Simulation summary

1. Mn–Sb pair (neutral atoms, isolated), lowest state found, head-on (180° c.m. scattering), c.m. energies: scalar-relativistic PBE0 (remark: not checked against measurements) classical turning point at 1 eV 2.008 Å, classical turning point at 3 eV 1.879 Å, classical turning point at 10 eV 1.658 Å, classical turning point at 30 eV 1.404 Å, classical turning point at 100 eV 1.119 Å, classical turning point at 300 eV 0.858 Å
2. an isolated pair of neutral Ba and Os atoms, lowest electronic state found, head-on collision, by centre-of-mass energy: scalar-relativistic MP2 (remark: not checked against measurements) classical turning point at 1000 eV 0.767 Å, classical turning point at 3000 eV 0.566 Å
3. O–Cl pair (neutral atoms, isolated), lowest state found, head-on (180° c.m. scattering), c.m. energies: scalar-relativistic ωB97M-V (remark: not checked against measurements) classical turning point at 1 eV 1.225 Å, classical turning point at 3 eV 1.174 Å, classical turning point at 10 eV 1.067 Å, classical turning point at 30 eV 0.925 Å, classical turning point at 100 eV 0.739 Å, classical turning point at 300 eV 0.543 Å
4. Ca–Se pair (neutral atoms, isolated), lowest state found, head-on (180° c.m. scattering), c.m. energies: scalar-relativistic Hartree-Fock (remark: not checked against measurements) classical turning point at 1 eV 2.034 Å, classical turning point at 3 eV 1.913 Å, classical turning point at 10 eV 1.675 Å, classical turning point at 30 eV 1.373 Å, classical turning point at 100 eV 1.056 Å, classical turning point at 300 eV 0.784 Å